First-principles data

formula, system, functional, remark, ⁶⁹Ga isotropic hyperfine coupling [MHz], ⁶⁹Ga anisotropic hyperfine parameter b (A∥ = a + 2b) [MHz]
monoclinic gallia, "Fe–Mg complex (Fe_Ga–Mg_Ga), charge -1, spin 5/2, on the Ga site with 6 O at a mean 2.00 Å and the Ga site with 6 O at a mean 2.00 Å, about C1 symmetry, nucleus: Ga with 4 O at 1.81 to 1.87 Å, 3.26 Å from the atom with the most spin", r2SCAN on HSE06 geometries, the isotropic part lacks core polarization; in a test radical the isotropic part was over 25% off the all-electron value, 12.1, 1.09
gallium mononitride (GaN), "Cd–Cd complex (Cd_Ga–Cd_Ga), charge +1, spin 3/2, about C1 symmetry, nucleus: Ga with 4 N at 1.94 to 1.95 Å, 3.85 Å from the atom with the most spin, mean of 2 alike", r2SCAN on HSE06 geometries, the isotropic part lacks core polarization; in a test radical the isotropic part was over 25% off the all-electron value, -23.2, 0.40
gallium monoarsenide (GaAs), "Co-for-Ga substitution, charge -1, spin 3/2, about Td symmetry, nucleus: Ga with 4 As at 2.43 to 2.46 Å, 3.98 Å from the atom with the most spin, mean of 12 alike", r2SCAN on HSE06 geometries, the isotropic part lacks core polarization; in a test radical the isotropic part was over 25% off the all-electron value, 12.3, 0.89